Compound, System, Theory, Remark, Triple donor level (3+/2+) above E_v [eV]
Ni interstitial in a-ZrSiO4, "ground-state site in each structural model, averaged over models", DFT-r2SCAN, not checked against measurements; a learned potential made the glass; charge or spin leaves the guest in some cells; an electronic state is unsure; inside a band, -0.04